Computed values

amorphous organosilicate dielectric (SiCOH) averaging 0.67 methyl groups per silicon atom (simulated as Si₂₇C₁₈O₄₅H₅₄), one NH3 molecule, static structure, most stable location in one simulation box, center-to-nearest-atom distance in undisturbed glass: 3.16 Å, shortest contact: H···O 2.34 Å by r²SCAN+rVV10 (remark: the glass is a bond-switching model) -> 7th highest harmonic eigenfrequency of the guest with the glass immobilised 280 cm-1, 8th highest harmonic eigenfrequency of the guest with the glass immobilised 250 cm-1, 9th highest harmonic eigenfrequency of the guest with the glass immobilised 130 cm-1, 10th highest harmonic eigenfrequency of the guest with the glass immobilised 110 cm-1, 11th highest harmonic eigenfrequency of the guest with the glass immobilised 90 cm-1, 12th highest harmonic eigenfrequency of the guest with the glass immobilised 70 cm-1
4H-SiC [P63mc], C on Si's site next to interstitial C, 4H polytype, charge -1, Cs symmetry, local vibrational mode: the highest of 2, shared by the defect's C and C by r2SCAN -> harmonic vibrational frequency 1331 cm-1, harmonic frequency with both ¹²C atoms of the defect replaced by ¹³C 1280 cm-1
amorphous In-Ga-Zn oxide (In:Ga:Zn = 2:2:1), O atom (bonded to 1 In and 2 Ga; 2.11 Å from the defect) at interstitial H (charge -1; as a hydroxyl; nearest metals Zn at 2.5 Å, Ga at 2.5 Å, In at 2.7 Å, Ga at 2.8 Å and Ga at 2.8 Å) by r2SCAN (remark: not checked against measurements; a learned potential made the glass; metals trap two of the electrons, and in HSE06 such forms are almost never as stable as charge +1; without the cell's charged background, about 0.2 eV higher per unit of positive charge; with the core hole its sign may differ) -> initial-state O 1s binding energy relative to the average for oxygen in the defect-free film -0.29 eV, initial-state chemical shift of the O 1s XPS binding energy from the same atom's defect-free value -0.05 eV
one N atom replacing one O atom in a-InGaZnO₄ at a reduced density of 4.75 g/cm³, at an O site with original bond lengths of 1.95, 2.00 and 2.05 Å (Zn–O) and 2.06 Å (In–O) by r2SCAN (remark: a learned potential made the glass; not checked against measurements, and a related check on crystals missed; one site in one model) -> energy change on filling the oxygen vacancy from ½N₂ (charge 0 before and -1 after, Fermi level at the conduction band edge, negative if favourable) 1.03 eV, energy change on filling the oxygen vacancy from ½N₂ (charge +2 before and -1 after, Fermi level at the conduction band edge, negative if favourable) 1.06 eV